Simulation summary

When the elementary step HCOOH* → COOH* + H* on the Ru(0001) surface precovered by 3.1 Me-amd nm⁻² (1.59 nm² cell, Me-amd: N,N'-dimethylacetamidinate) is calculated with harmonic transition-state theory on RPBE//rev-vdW-DF2 (remark: the reactant is unbound in this method, so this means little), the log10 of the forward rate constant in s⁻¹ at 200 °C is 3.6, the log10 of the forward rate constant in s⁻¹ at 300 °C is 5.0 and the log10 of the forward rate constant in s⁻¹ at 400 °C is 6.0.
We ran harmonic transition-state theory on RPBE//rev-vdW-DF2 on iPr-amd ligand loss from adsorbed Al(iPr-amd)Cl₂, giving AlCl₂* + iPr-amd* on Al-terminated NiAl(100) (iPr-amd: N,N'-diisopropylacetamidinate) (remark: the barrier may be far too high, as the path may not begin at the reactant's lowest pose) and found that its log10 of the forward rate constant in s⁻¹ at 200 °C is 11.6, its log10 of the forward rate constant in s⁻¹ at 300 °C is 12.0, its log10 of the forward rate constant in s⁻¹ at 400 °C is 12.2, its lg(k_rev/s⁻¹) at 300 °C, site-normalised, unit coverages is 2.2 and its log10 of the reaction probability per incident gas molecule at 300 °C is -8.1.
We ran harmonic transition-state theory on optB88-vdW//rev-vdW-DF2 on the reaction Si2H6* → 2 SiH3* on Ni/Si-terminated NiSi(111) precovered with 1.9 dmap per nm² (1.54 nm² cell, dmap: 1-dimethylamino-2-propoxide) (remark: the same calculation in rev-vdW-DF2 missed its lab check on clean surfaces' barriers; an adsorbed state may be short-lived; the layer has a lower arrangement that the search missed) and found that its log10 of the forward rate constant in s⁻¹ at 200 °C is 6.7, its log10 of the forward rate constant in s⁻¹ at 300 °C is 7.6 and its log10 of the forward rate constant in s⁻¹ at 400 °C is 8.3.
We ran harmonic transition-state theory on rev-vdW-DF2 on the surface reaction (CH₃)₂NNH₂* → N(CH₃)₂* + NH₂* on Mo(110) precovered with 1.7 PhEt/nm² (1.75 nm² cell, PhEt: ethylbenzene) (remark: this method missed its lab check on clean surfaces' barriers; the search may have missed a lower arrangement of the layer; may be too fast, as any rise to the separated fragments isn't counted) and found that its log10 of the forward rate constant in s⁻¹ at 200 °C is 9.8, its log10 of the forward rate constant in s⁻¹ at 300 °C is 10.5 and its log10 of the forward rate constant in s⁻¹ at 400 °C is 11.0.